optB88-vdW//r²SCAN+rVV10 predicts that MoOCl4 adsorbed on aminated monoclinic HfO2(001), with 3.8 bridging NH2 and 3.8 bridging OH per nm² (1.06 nm² cell) (remark: not checked against measurements; the slab has a lower form) has a molecular adsorption energy (negative if bound) of -1.15 eV.
ωB97M-V//r²SCAN+rVV10 gives Co(CO)3(NO) adsorbed on a full inhibitor layer of (dimethylamino)trimethylsilane (bound by SiMe3(NMe2) + H* → SiC3H9* + C2H7N; 2.8 per nm²) on a-SiO₂ with an OH site density of 4.1 sites/nm² (lateral cell area: 1.45 nm²) (remark: not checked against measurements; its electronic state is in doubt; one patch of a glass that a learned potential made; the slab has a lower form) a molecular adsorption energy (negative if bound) of -0.53 eV.
optB88-vdW//r²SCAN+rVV10 gives tricarbonyl(1,3-cyclohexadiene)ruthenium adsorbed on a full inhibitor layer of acetic acid (bound by AcOH → C2H3O2* + ½ H2; 6.7 per nm²) on Cu(111) (clean surface) (lateral cell area: 1.48 nm²) (remark: not checked against measurements) a molecular adsorption energy (negative if bound) of -0.51 eV.
optB88-vdW//r²SCAN+rVV10 gives tricarbonyl(cycloheptatriene)molybdenum adsorbed on a full inhibitor layer of butanal (bound by butanal → C4H7O* + ½ H2; 4.0 per nm²) on bare W(110) (1.48 nm² cell) (remark: not checked against measurements) a molecular adsorption energy (negative if bound) of -0.71 eV.
r²SCAN+rVV10 predicts that bis(cyclopentadienyl)cobalt adsorbed on a full inhibitor layer of bis(dimethylamino)dimethylsilane (bound by SiMe2(NMe2)2 → SiC6H17N2* + ½ H2; 1.9 per nm²), less one molecule per cell, on Ru(0001) (clean surface) (lateral cell area: 1.57 nm²) (remark: not checked against measurements) has a molecular adsorption energy (negative if bound) of -1.44 eV.
r²SCAN+rVV10 gives H2O adsorbed on a full inhibitor layer of butanethiol (bound by BuSH → C4H9S* + ½ H2; 5.4 per nm²) on Pt(111) (clean surface) (lateral cell area: 1.67 nm²) (remark: this method missed its lab check on layers' densities and losses; the reference surface relaxed to a lower form) a molecular adsorption energy (negative if bound) of -0.30 eV.
optB88-vdW//r²SCAN+rVV10 predicts that tricarbonyl(trimethylenemethane)ruthenium adsorbed on a full inhibitor layer of octylphosphonic acid (bound by OctPO3H2 + NH2* → PC8H18O3* + NH3; 4.3 per nm²), less one molecule per cell, on amorphous Si3N4 with 4.3 NH2 and 4.3 NH per nm² (1.16 nm² cell) (remark: not checked against measurements; energies may be too low, as the slab itself rearranged; one patch of a glass that a learned potential made; the reference layer relaxed to a lower form; the slab has a lower form) has a molecular adsorption energy (negative if bound) of -0.94 eV.
optB88-vdW//r²SCAN+rVV10 gives Mo(CO)6 adsorbed on bare TiN(100) (1.16 nm² cell) (remark: not checked against measurements) a molecular adsorption energy (negative if bound) of -1.33 eV.